Simulation summary

MAX-phase Ti₂AlN(0001) deposited on γ′-Cu₃Al(100); r²SCAN+rVV10; work of separation 4.28 J m-2; shortest interatomic distance across the interface 2.48 Å; ΔΦ (Ti₂AlN relative to Cu₃Al) -0.0493 eV
cubic OsSi(110) deposited on monoclinic HfSe₃(001); r²SCAN+rVV10; work of separation 0.987 J m-2; shortest interatomic distance across the interface 2.54 Å; interface dipole potential step ΔV 0.193 eV